When a Zn atom (bonded to 5 O; 2.76 Å from the defect) at an O vacancy holding two H (charge +2; as one H on metal and a hydroxyl; the missing O was bonded to 1 In and 2 Ga; nearest metals Ga at 1.9 Å, In at 2.1 Å, Ga at 2.5 Å, In at 3.1 Å and Ga at 3.5 Å) in amorphous oxide with a metal composition of In:Ga:Zn = 2:3:1 is calculated with HSE06 on r²SCAN geometries (remark: such values missed their lab check; a learned potential made the glass; the sign means little, as η is near 1), the quadrupole coupling C_Q of ⁶⁷Zn is 16.9 MHz.
When SiF$_{4}$ adsorbed at the bare (001) face of monoclinic HfO$_{2}$ (coverage 0.95 per nm², reacted: split into SiF3 (on Hf and O) and F (on Hf), 1 Si-F bond opened) is calculated with rev-vdW-DF2//r²SCAN+rVV10 (remark: not checked against measurements; the surface is metastable, as it has a lower form; other products may be lower), the reactive adsorption energy from the gas (negative if exothermic) is -2.69 eV.
When an O atom (bonded to 3 In; 3.17 Å from the defect) at an O vacancy (charge 0; the missing O was bonded to 3 In; nearest metals In at 1.6 Å, In at 1.7 Å, In at 2.0 Å and In at 3.8 Å) in a-InZnO (In:Zn = 5:1) is calculated with HSE06 on r²SCAN geometries (remark: such values missed their lab check; a learned potential made the glass), the quadrupole coupling C_Q of ¹⁷O is 3.83 MHz.
When the reaction MoO$_{2}$Cl$_{2}$(thf)(g) + e⁻ → MoOCl$_{2}$(thf)⁻(g, loosely bound fragments) + O(g) (thf: tetrahydrofuran) is calculated with ωB97M-V//ωB97X-D3(BJ) (remark: not checked against measurements), the thermochemical threshold energy at 0 K is 3.82 eV.
We ran r²SCAN+rVV10 on the reaction GaMe3 → GaMe2* + Me* (dissociative adsorption) on bare Pt(111) surface (1.07 nm² cell) (remark: its electronic state is in doubt) and found that its zero-point correction to the reaction energy (from the separated reactants to the product) is 0.03 eV.
When a C atom (in C2H5S; bonded to 3 H and C) of reacted EtSH (split into C2H5S (on Si) and H (on C)) on 4H-SiC slab with a bare (11$\bar{2}$0) face (coverage 0.93 per nm²) is calculated with r²SCAN+rVV10 (remark: other products may be lower), the bond length C-H is 1.09 Å, the bond length C-C is 1.52 Å and the height above the adsorbate-free surface's top heavy atom is 3.3 Å.
We ran HSE06 on r²SCAN geometries on an In atom (bonded to 6 O; 3.89 Å from the defect) at an O vacancy with one H 4.2 Å away (charge -1; as H on metal; the missing O was bonded to 1 In and 2 Ga; the metals nearest to the vacant site are Zn at 1.7 Å, In at 1.8 Å, In at 2.3 Å, In at 2.4 Å and Ga at 3.5 Å) in amorphous oxide with a metal composition of In:Ga:Zn = 4:1:1 (remark: such values missed their lab check, which had only other elements; a learned potential made the glass; metals trap two of the electrons, and in HSE06 such forms are almost never as stable as charge +1) and found that its quadrupole coupling C_Q of ¹¹⁵In is 245 MHz.
When water attack that cleaves the Nb–N bond of the oxidized niobium nitride surface model NbO(OH)2-NHNbO(OH)2 in an aqueous medium (3 further explicit waters, in pure water, hydrolysis) is calculated with ωB97M-V/C-PCM//B3LYP-D4 (remark: this method missed its lab check; includes the metal's uptake of water; the metal may hold too few waters; forms with a further bridge, which can be much lower, were left out), the Gibbs energy of the reactant complex relative to the separated reactants (25 °C) is -107.9 kJ/mol, the Gibbs energy of the transition state relative to the separated reactants (Nb-N breaks, 25 °C) is -76.8 kJ/mol and the Gibbs energy of the product complex relative to the separated reactants (25 °C) is -152.6 kJ/mol.
When an O atom (bonded to 1 In and 3 Ga at 1.90 to 2.15 Å) in amorphous In-Ga oxide (In:Ga = 1:2) (defect-free, quenched sample 7) is calculated with r²SCAN with semicore states (remark: such values missed their lab check; a learned potential made the glass; the sign means little, as η is near 1), the quadrupole coupling C_Q of ¹⁷O is -3.43 MHz.
We ran DFT-HSE06 on Ta at an interstitial site in cubic lanthanum oxide [Ia$\bar{3}$] (with the pure elements as reservoirs) (remark: a lower state may be missing; a hybrid suits this metal reservoir poorly; not checked against measurements) and found that its formation energy with Fermi level at valence band top (charge +4) is -9.91 eV, its formation energy with Fermi level at valence band top (charge +3) is -6.47 eV, its formation energy with Fermi level at valence band top (charge +2) is -3.01 eV, its formation energy with Fermi level at valence band top (charge +1) is 1.18 eV, its formation energy with Fermi level at valence band top (charge 0) is 5.55 eV and its formation energy with Fermi level at valence band top (charge -1) is 10.07 eV.
We ran r²SCAN+rVV10 on rescaled r²SCAN geometries on P at an interstitial site in niobium trialuminide (NbAl$_{3}$) [I4/mmm] (under 1 bar each of PH3 and H2, if no compound forms) (remark: not checked against measurements) and found that its log10 of the solubility in P atoms per host atom (100 °C) is -52.2, its log10 of the solubility in P atoms per host atom (400 °C) is -28.5 and its log10 of the solubility in P atoms per host atom (800 °C) is -17.4.
We ran harmonic transition-state theory on rev-vdW-DF2 on the bond-breaking step that turns adsorbed SiCl$_{2}$N(CH$_{3}$)$_{2}$ into adsorbed SiClN(CH$_{3}$)$_{2}$ plus chlorine adatom on Si/Ti-terminated Ti$_{5}$Si$_{3}$(0001) (remark: this method missed its lab check on barriers; the program warned about an electronic state; the barrier may be too low, as DFT didn't follow the whole path) and found that its log10 of the forward rate constant in s⁻¹ (200 °C) is 3.7, its log10 of the forward rate constant in s⁻¹ (300 °C) is 5.4, its log10 of the forward rate constant in s⁻¹ (400 °C) is 6.5 and its log10 of the backward rate constant in s⁻¹ (300 °C, per site at unit coverages) is -6.2.
We ran transition-state theory on HSE06-D3(BJ)//r²SCAN+rVV10 on the reaction O-H* + SiMe4 → O-SiMe3* + CH4 (first ligand exchange) on α-cristobalite SiO$_{2}$(101) at a hydroxyl coverage of 4.9 nm⁻² (one OH per silanol Si) (1.63 nm² cell) (remark: r2SCAN+rVV10 missed its lab check on barriers) and found that its log10 of the rate constant of crossing the barrier in s⁻¹ (from the adsorbed state, 300 °C) is -5.3 and its log10 of the rate constant of crossing the barrier in s⁻¹ (from the adsorbed state, 400 °C) is -2.9.
We ran binary-encounter-Bethe (BEB) theory on G0W0 levels//ωB97X-D3(BJ) on gaseous WOCl4(PMe3) (name: tetrachlorooxo(trimethylphosphine)tungsten) (remark: not checked against measurements) and found that its total electron-impact ionization cross section at 70 eV is 33.5 Å², its total electron-impact ionization cross section at 100 eV is 32.2 Å², its total electron-impact ionization cross section at 200 eV is 25.1 Å², its total electron-impact ionization cross section at 500 eV is 14.5 Å² and its total electron-impact ionization cross section at 1000 eV is 8.72 Å².
We ran r²SCAN+rVV10 on rev-vdW-DF2 geometries on an ordered monolayer of the aminosilane C10H17NSi (O-H* + R-SiMe2(NMe2) → O-SiMe2R* + HNMe2, R = phenyl) on hydroxylated alpha-phase Al$_{2}$O$_{3}$ (1$\bar{1}$02) carrying terminal OH at 4.1 nm⁻² and bridging OH at 4.1 nm⁻² (2.05 molecules per nm², 1 per cell) (remark: not checked against measurements) and found that its reaction energy per molecule (from the uncoated surface and the gas, negative if favourable) is -1.43 eV.
We ran optB88-vdW//rev-vdW-DF2 on (CH3)2NNH2(ads) → N(CH3)2(ads) + NH2(ads) on Mo(110) at an acac precoverage of 2.3 nm⁻² (1.75 nm² cell, acac: acetylacetonate) (remark: the same calculation in rev-vdW-DF2 missed its lab check on clean surfaces' barriers; the layer has a lower arrangement that the search missed) and found that its activation barrier from the adsorbed reactant is 0.42 eV.